Au2AlPbO4 in P-3m1, 1 + 1 superlattice
functional: SevenNet-0 (machine-learned potential)
energy of formation: -1.11 eV/atom

monoclinic ZrSnO<sub>4</sub> (zirconium tin oxide) in P2<sub>1</sub>/c, monoclinic
functional: r2SCAN meta-GGA
remark: doubtful
energy of formation: -2.79 eV/atom

monoclinic BaO<sub>6</sub>SrTiZr in Pm, monoclinic, superlattice with 1/1 periodicity
functional: LAK
remark: doubtful: it includes the strain energy of another functional's geometry
energy of formation: -3.54 eV/atom

cubic Li<sub>2</sub>CuSb (lithium copper antimonide) in F-43m, cubic
functional: DFT (PBE)
energy of formation: -0.43 eV/atom

Cd2TeSe in C2/m
functional: PW91
remark: doubtful: it includes the strain energy of another functional's geometry
energy of formation: -0.38 eV/atom

hexagonal TaNb<sub>5</sub>C<sub>6</sub> (tantalum niobium carbide) in P-62m, hexagonal
functional: SevenNet-0 (machine-learned potential)
energy of formation: -0.45 eV/atom

NbS<sub>2</sub> (niobium sulfide), two-dimensional structure
functional: r2SCAN meta-GGA
remark: doubtful: it includes the strain energy of another functional's geometry
energy of formation: -1.18 eV/atom

orthorhombic GeS<sub>4</sub>Si in Pbcm, orthorhombic, superlattice with 2/2 periodicity
functional: DFT-LDA
energy of formation: -0.56 eV/atom

rhombohedral GaInN<sub>4</sub>ScY in R-3m, rhombohedral, superlattice with 2/2 periodicity
functional: DFT (PBEsol)
energy of formation: -0.91 eV/atom

Cs2SnGeI4Br2 in Pmmm, 2 + 2 superlattice
functional: DFT (PBEsol)
energy of formation: -1.10 eV/atom

CuI (copper iodide), two-dimensional structure
functional: PBE+D3(BJ)
energy of formation: -0.23 eV/atom

trigonal In<sub>2</sub>AlSb<sub>3</sub> (indium aluminum antimonide) in P3m1, trigonal
functional: DFT (PBEsol)
remark: doubtful: it includes the strain energy of another functional's geometry
energy of formation: -0.08 eV/atom

trigonal C<sub>2</sub>Cr<sub>2</sub>HfN<sub>2</sub>Zr in P3m1, trigonal, superlattice with 2/2 periodicity
functional: DFT (PBEsol)
energy of formation: -0.44 eV/atom

monoclinic PdPtSSeTe<sub>2</sub> in Pm, monoclinic, superlattice with 2/2 periodicity
functional: PBE+D3(BJ)
energy of formation: -0.36 eV/atom

tetragonal Al<sub>2</sub>GaGeNi<sub>4</sub> in P4/mmm, tetragonal, superlattice with 2/2 periodicity
functional: MACE-MPA-0 (machine-learned potential)
energy of formation: -0.44 eV/atom

Ga3PAsSb in Imm2
functional: r2SCAN meta-GGA
energy of formation: -0.35 eV/atom

Si3Ge3Sn2 in Pm, 1 + 1 superlattice
functional: MACE-MPA-0 (machine-learned potential)
energy of formation: 0.09 eV/atom

orthorhombic GeSiTi in F222, orthorhombic
functional: WC
remark: doubtful: it includes the strain energy of another functional's geometry
energy of formation: -0.54 eV/atom

MgCdTe2 in P-4m2
functional: DFT (PBE)
energy of formation: -0.66 eV/atom

orthorhombic Hf-Zr-V-Re compound HfZrV<sub>2</sub>Re<sub>2</sub> in Imm2, orthorhombic, superlattice with 1/1 periodicity
functional: PET-OMAD-S (machine-learned potential)
energy of formation: -0.33 eV/atom

orthorhombic BrClLi<sub>2</sub> in Pmc2<sub>1</sub>, orthorhombic
functional: rSCAN
remark: doubtful: it includes the strain energy of another functional's geometry
energy of formation: -1.96 eV/atom

TaNbC in P3m1
functional: revPBE
energy of formation: -0.62 eV/atom

Cs2HgPbF6 in P4/mmm, 2 + 2 superlattice
functional: DFT (PBE)
energy of formation: -2.26 eV/atom

rhombohedral Pb<sub>2</sub>Pt<sub>3</sub>STe in R3m, rhombohedral
functional: DFT (PBEsol)
energy of formation: -0.25 eV/atom